Computed values

With vdW-DF-C09, we obtain for Cs$_{2}$PbSnIBr$_{5}$ (Pmmm) (remark: doubtful: it includes the strain energy of another functional's geometry) an energy of formation of -1.61 eV per atom.

With PET-OMAD-S (machine-learned potential), we obtain for Ga$_{3}$PAs$_{2}$ (P6$_{3}$mc) an energy of formation of -0.33 eV per atom.

With AM05, we obtain for Ti$_{2}$HfCN$_{2}$ (P3m1) (remark: doubtful: it includes the strain energy of another functional's geometry) an energy of formation of -1.52 eV per atom.

With WC, we obtain for M'-LuTaO$_{4}$ (P2/c) an energy of formation of -3.48 eV per atom.